Crystal  Space group  Case  Functional  Remark  Result
KNaSmTaO5  P4/nmm, tetragonal  F incorporated on the O sublattice (F_O), Wyckoff 8j, x = 0.02, y = 0.02, z = 0.67  DD-RSH-CAM  further charges may be stable; 4f levels left out  transition level above valence band (+1/0) 6.11 eV; transition level below conduction band (+1/0) 0.80 eV; transition level above valence band (0/-1) 6.49 eV; transition level below conduction band (0/-1) 0.42 eV
(110)-oriented chalcopyrite zinc germanium arsenide surface  -  ZnGeAs2 termination above ZnGeAs2, from the bulk band edges  DFT-HSE06  -  ionization energy 5.2 eV
YRhZn  Cmcm, orthorhombic  Y vacancy diffusion, path: the easiest  r²SCAN on a learned potential's paths  -  migration barrier 1.27 eV
monoclinic GaAlO3  -  Cr incorporated on the Ga sublattice (Cr_Ga)  DFT-HSE06  -  zero phonon line (electron capture at charge +1) 2.75 eV; relaxation energy (electron capture at charge +1) 1.54 eV; mean phonon energy (electron capture at charge +1) 94 meV; lower bound on the Huang Rhys factor (electron capture at charge +1) 16.3; classical barrier to nonradiative capture (electron capture at charge +1) 0.24 eV; emission peak if radiative (electron capture at charge +1) 1.21 eV
(10-11)-oriented CoRu7 surface  P-6m2, hexagonal  CoRu termination above 2 Ru  DFT-r2SCAN  -  work function 4.6 eV
Ta2NbTe6  C2/m  -  r²SCAN+rVV10  -  exfoliation energy 24.4 meV/Å²; exfoliation energy 96 meV/atom; exfoliation energy from a better stacking 26.0 meV/Å²; layer states at Fermi level 0.52 per eV per atom; layer work function 4.98 eV
(103)-oriented BaCu2S2 surface  I4/mmm, tetragonal  Cu termination above S, from the bulk band edges  DFT-HSE06  -  ionization energy 4.4 eV
(11-20)-oriented Ba5Mg18Si13 surface  P-62m, hexagonal  Ba2Si termination above 2 Mg  DFT-r2SCAN  -  work function 2.7 eV
PtV2Se6  C2/m, monoclinic  -  r²SCAN+rVV10  -  layer thickness between outermost nuclei 3.77 Å; layer spacing in the crystal 6.11 Å; shortest contact between layers 3.51 Å
Ba2B4Se13  P21/c  Br on Se's site, site 4e at 0.46 0.23 0.94, in the growth that favours it most  r²SCAN with HSE06 band edges  -  formation energy with Fermi level in mid gap 1.12 eV
(110)-oriented Cu2AuPSe4 surface  I-42m, tetragonal  AuPSe2 termination above Se and, on the other side, Se termination above 2 Cu  DFT-r2SCAN  -  mean surface energy 0.27 J/m²; mean tensile surface stress averaged over directions 0.8 N/m
(0001)-oriented YZnSn surface  P63/mmc, hexagonal  Zn termination above Sn  DFT-r2SCAN  -  work function 4.8 eV